Simulation summary

When orthorhombic CZTSe (Cu₂ZnSnSe₄) (#25) is calculated with PBE, the total energy with respect to the I4̄2m-ordered phase is 23.26 meV per atom.
We ran WC on orthorhombic ordered Hf₀.₇₅Zr₀.₂₅O₂ (#25) (remark: doubtful: it includes the strain energy of another functional's geometry) and found that its total energy with respect to the I4̄2m-ordered phase is 0.022 meV per atom.
When tetragonal LaBiAl₂O₆ (#125) is calculated with PBEsol+D3(BJ) (remark: doubtful: it includes the strain energy of another functional's geometry), the total energy with respect to the I4̄2m-ordered phase is 3.555 meV per atom.
We ran LDA on orthorhombic ordered ZnSe₀.₅Te₀.₂₅S₀.₂₅ (#38) (remark: doubtful: it includes the strain energy of another functional's geometry) and found that its total energy with respect to the I4̄2m-ordered phase is 23.60 meV per atom.